At the r2SCAN meta-GGA level, Pb2Mg3Ba [C2/m] shows an absorption cross section per unit volume of a small sphere in water from 400 to 700 nm of 12 μm²/μm³ and an absorption cross section per unit volume of a small sphere in water from 700 to 1350 nm of 3.6 μm²/μm³.
At the r2SCAN meta-GGA level, In3CuMg4 [P4/mmm] shows an absorption cross section per unit volume of a small sphere in water from 400 to 700 nm of 8.1 μm²/μm³ and an absorption cross section per unit volume of a small sphere in water from 700 to 1350 nm of 1.6 μm²/μm³.
According to r2SCAN meta-GGA, ZrIr5 [Cmmm] has an absorption cross section per unit volume of a small sphere in water from 400 to 700 nm of 9.7 μm²/μm³ and an absorption cross section per unit volume of a small sphere in water from 700 to 1350 nm of 3.2 μm²/μm³.
At the r2SCAN meta-GGA level, Sn3ZnIr4Sr2 [P-4m2] shows an absorption cross section per unit volume of a small sphere in water from 400 to 700 nm of 20 μm²/μm³ and an absorption cross section per unit volume of a small sphere in water from 700 to 1350 nm of 5.3 μm²/μm³.
At the r2SCAN meta-GGA level, Co3MnZrSc [R3m] shows an absorption cross section per unit volume of a small sphere in water from 400 to 700 nm of 12 μm²/μm³ and an absorption cross section per unit volume of a small sphere in water from 700 to 1350 nm of 4.1 μm²/μm³.
According to r2SCAN meta-GGA, CoTaB4 [P6/mmm] has an absorption cross section per unit volume of a small sphere in water from 400 to 700 nm of 13 μm²/μm³ and an absorption cross section per unit volume of a small sphere in water from 700 to 1350 nm of 4.4 μm²/μm³.
At the r2SCAN meta-GGA level, TiPd2Cu2 [C2/m] shows an absorption cross section per unit volume of a small sphere in water from 400 to 700 nm of 10 μm²/μm³ and an absorption cross section per unit volume of a small sphere in water from 700 to 1350 nm of 4.0 μm²/μm³.
At the r2SCAN meta-GGA level, W3Ta4 [Cm] shows an absorption cross section per unit volume of a small sphere in water from 400 to 700 nm of 13 μm²/μm³ and an absorption cross section per unit volume of a small sphere in water from 700 to 1350 nm of 5.3 μm²/μm³.
According to r2SCAN meta-GGA, In2MgCa2 [C2/m] has an absorption cross section per unit volume of a small sphere in water from 400 to 700 nm of 26 μm²/μm³ and an absorption cross section per unit volume of a small sphere in water from 700 to 1350 nm of 5.0 μm²/μm³.
At the r2SCAN meta-GGA level, Ga2PtLa6 [P-62m] shows an absorption cross section per unit volume of a small sphere in water from 400 to 700 nm of 20 μm²/μm³ and an absorption cross section per unit volume of a small sphere in water from 700 to 1350 nm of 4.3 μm²/μm³.
According to r2SCAN meta-GGA, Nb3SnSe6 [P6322] has an absorption cross section per unit volume of a small sphere in water from 400 to 700 nm of 8.9 μm²/μm³ and an absorption cross section per unit volume of a small sphere in water from 700 to 1350 nm of 1.7 μm²/μm³.
According to r2SCAN meta-GGA, CuPSe2 [Pnma] has an absorption cross section per unit volume of a small sphere in water from 400 to 700 nm of 11 μm²/μm³ and an absorption cross section per unit volume of a small sphere in water from 700 to 1350 nm of 5.7 μm²/μm³.
At the r2SCAN meta-GGA level, InMn4Ti5 [P4/mmm] shows an absorption cross section per unit volume of a small sphere in water from 400 to 700 nm of 9.8 μm²/μm³ and an absorption cross section per unit volume of a small sphere in water from 700 to 1350 nm of 4.6 μm²/μm³.
At the r2SCAN meta-GGA level, RuFeTaSc [F-43m] shows an absorption cross section per unit volume of a small sphere in water from 400 to 700 nm of 8.3 μm²/μm³ and an absorption cross section per unit volume of a small sphere in water from 700 to 1350 nm of 4.4 μm²/μm³.
According to r2SCAN meta-GGA, Cr2Ti3Si3 [P63/mcm] has an absorption cross section per unit volume of a small sphere in water from 400 to 700 nm of 13 μm²/μm³ and an absorption cross section per unit volume of a small sphere in water from 700 to 1350 nm of 4.1 μm²/μm³.
At the r2SCAN meta-GGA level, Al2GaSc5 [I4/mcm] shows an absorption cross section per unit volume of a small sphere in water from 400 to 700 nm of 22 μm²/μm³ and an absorption cross section per unit volume of a small sphere in water from 700 to 1350 nm of 6.1 μm²/μm³.
According to r2SCAN meta-GGA, Au4Sr3Ge4 [Immm] has an absorption cross section per unit volume of a small sphere in water from 400 to 700 nm of 21 μm²/μm³ and an absorption cross section per unit volume of a small sphere in water from 700 to 1350 nm of 9.0 μm²/μm³.
At the r2SCAN meta-GGA level, Sn4AgPt3La2 [P-4m2] shows an absorption cross section per unit volume of a small sphere in water from 400 to 700 nm of 20 μm²/μm³ and an absorption cross section per unit volume of a small sphere in water from 700 to 1350 nm of 7.9 μm²/μm³.
At the r2SCAN meta-GGA level, SnAu6Ag [Amm2] shows an absorption cross section per unit volume of a small sphere in water from 400 to 700 nm of 25 μm²/μm³ and an absorption cross section per unit volume of a small sphere in water from 700 to 1350 nm of 2.2 μm²/μm³.
According to r2SCAN meta-GGA, Al4Ga2Ca [P42/mnm] has an absorption cross section per unit volume of a small sphere in water from 400 to 700 nm of 7.6 μm²/μm³ and an absorption cross section per unit volume of a small sphere in water from 700 to 1350 nm of 2.3 μm²/μm³.
At the r2SCAN meta-GGA level, RhY2Sb [Amm2] shows an absorption cross section per unit volume of a small sphere in water from 400 to 700 nm of 15 μm²/μm³ and an absorption cross section per unit volume of a small sphere in water from 700 to 1350 nm of 5.8 μm²/μm³.
At the r2SCAN meta-GGA level, Sr3LaCu2O8 [Amm2] shows an absorption cross section per unit volume of a small sphere in water from 400 to 700 nm of 32 μm²/μm³ and an absorption cross section per unit volume of a small sphere in water from 700 to 1350 nm of 21 μm²/μm³.
According to r2SCAN meta-GGA, Ti3TaC [C2/m] has an absorption cross section per unit volume of a small sphere in water from 400 to 700 nm of 14 μm²/μm³ and an absorption cross section per unit volume of a small sphere in water from 700 to 1350 nm of 5.2 μm²/μm³.
According to r2SCAN+rVV10, Au3La4Sb8 [P-4m2] has an absorption cross section per unit volume of a small sphere in water from 400 to 700 nm of 14 μm²/μm³ and an absorption cross section per unit volume of a small sphere in water from 700 to 1350 nm of 7.2 μm²/μm³.